DFT results

## a-Ga2O3, O atom (bonded to 3 Ga; 3.43 Å from the defect) at an O vacancy (charge +2; the missing O was bonded to 3 Ga; nearest metals Ga at 2.6 Å, Ga at 2.8 Å, Ga at 2.8 Å, Ga at 3.0 Å and Ga at 3.2 Å)
LAK on r²SCAN geometries results
remark: such values missed their lab check; a learned potential made the glass
¹⁷O C_Q: 5.36 MHz

## a-InGaZnO (In:Ga:Zn = 3:1:2), O atom (bonded to 2 In and 1 Zn; to 3 In without the defect; 3.90 Å from the defect) at an O vacancy (charge +2; the missing O was bonded to 2 In and 1 Zn; nearest metals Zn at 2.0 Å, In at 2.3 Å, In at 2.6 Å, Ga at 3.2 Å and Zn at 3.3 Å)
r²SCAN results
remark: such values missed their lab check; a learned potential made the glass; the sign means little, as η is near 1
¹⁷O C_Q: -4.02 MHz
electric field gradient asymmetry parameter: 0.90

## amorphous InGaO_x (In/Ga = 1/5), O atom (bonded to 2 In and 1 Ga; 2.77 Å from the defect) at an O vacancy holding two H (charge 0; as two H on metals; the missing O was bonded to 1 In and 3 Ga; nearest metals Ga at 2.1 Å, Ga at 2.1 Å, In at 2.3 Å, Ga at 2.8 Å and In at 3.5 Å)
r²SCAN results
remark: such values missed their lab check; a learned potential made the glass
¹⁷O C_Q: 4.91 MHz
electric field gradient asymmetry parameter: 0.50

## InGaZnO4 quenched into the amorphous state at 270 K ps⁻¹, O atom (bonded to 1 Ga and 2 Zn; 3.80 Å from the defect) at an O vacancy holding two H (charge +2; as one H on metal and a hydroxyl; the missing O was bonded to 1 In, 1 Ga and 2 Zn; nearest metals Ga at 1.8 Å, Zn at 2.1 Å, In at 2.3 Å, Zn at 2.5 Å and Zn at 3.3 Å)
LAK on r²SCAN geometries results
remark: such values missed their lab check; a learned potential made the glass
¹⁷O C_Q: 3.90 MHz

## a-InGaZnO (In:Ga:Zn = 4:1:1), O atom (neighbours In at 2.10 Å (which has 5 O), In at 2.12 Å (5 O), In at 2.12 Å (5 O), In at 2.52 Å (6 O); 2.74 Å from the defect) at an O vacancy (charge +2; the missing O was bonded to 3 In and 1 Zn; nearest metals In at 2.3 Å, In at 2.4 Å, In at 2.4 Å, Zn at 2.7 Å and Ga at 3.6 Å)
r²SCAN results
remark: such values missed their lab check; a learned potential made the glass; includes a lasting rearrangement of the glass
¹⁷O C_Q: 2.88 MHz
electric field gradient asymmetry parameter: 0.79

## a-InGaZnO (In:Ga:Zn = 4:2:3), O atom (bonded to 1 In, 1 Ga and 2 Zn; 3.05 Å from the defect) at interstitial H (charge -1; as a hydroxyl; nearest metals Zn at 2.4 Å, Zn at 2.6 Å, Ga at 2.7 Å, In at 2.8 Å and In at 2.8 Å)
r²SCAN results
remark: such values missed their lab check; a learned potential made the glass; metals trap two of the electrons, and in HSE06 such forms are almost never as stable as charge +1
¹⁷O C_Q: 1.47 MHz
electric field gradient asymmetry parameter: 0.03

## amorphous InGaO_x (In/Ga = 1/2), O atom (bonded to 1 In and 2 Ga; 3.32 Å from the defect) at an O vacancy (charge +2; the missing O was bonded to 4 In; nearest metals In at 2.0 Å, In at 2.2 Å, In at 2.5 Å, Ga at 3.2 Å and In at 3.5 Å)
LAK on r²SCAN geometries results
remark: such values missed their lab check; a learned potential made the glass; includes a lasting rearrangement of the glass; the sign means little, as η is near 1
¹⁷O C_Q: 4.00 MHz

## amorphous Ga-Zn oxide (Ga:Zn = 2:1), O atom (bonded to 1 Ga and 2 Zn; 3.73 Å from the defect) at an O vacancy holding two H (charge +2; as one H on metal and a hydroxyl; the missing O was bonded to 3 Ga; nearest metals Ga at 1.6 Å, Ga at 2.0 Å, Ga at 2.7 Å, Ga at 3.4 Å and Ga at 3.4 Å)
r²SCAN results
remark: such values missed their lab check; a learned potential made the glass; includes a lasting rearrangement of the glass
¹⁷O C_Q: 5.07 MHz
electric field gradient asymmetry parameter: 0.75